Calculated properties

DFT (PBEsol) run on Co4N [Pm-3m], biaxially strained by -3% in the (111) plane finished: magnetization M = 1.21 μB/atom
PBEsol+SOC run on Zr2Cu3Si [R-3m], in the Zr2Rh3Si lattice finished: computed E_gap = 0.00 eV
rSCAN run on MgAgCu2 [I-4m2] finished: atomic volume = 14.5 Å3/atom
DFT (PBEsol) run on BaMgOPo [P63mc], +3% biaxial strain in the (0001) plane finished: softest optical mode frequency at q = 0 (negative if unstable) = 37.90 cm^-1